* crystalline HfZrC2/amorphous zirconia gate stack, with 2 interfacial O atoms per nm²: DFT (r2SCAN) (remark: a learned potential made the glass; this method failed its lab check) effective work function 3.642 eV
* PbTi0.5Hf0.5O3–silver antimonate heterointerface, (001) orientation, at the in-plane lattice constant of SrTiO3: a dielectric-dependent hybrid + SOC hole barrier from the first layer into the second layer 0.471 eV, calculated energy gap of the first layer 3.064 eV, calculated energy gap of the second layer 0.999 eV